monoclinic HfO2 (P21/c), F on O's site next to Nb on Hf's site, charge -1, spin 1/2, on the O site with 3 Hf at a mean 2.08 Å, about C1 symmetry, nucleus: Hf with 6 O at 2.04 to 2.20 Å and 1 F at 2.22 Å, 3.58 Å from the atom with the most spin
functional: HSE
remark: this charge is never the stable one
local spin population from Voronoi analysis: 0.001 electrons
integrated d spin density inside the atomic PAW sphere: 0.001 electrons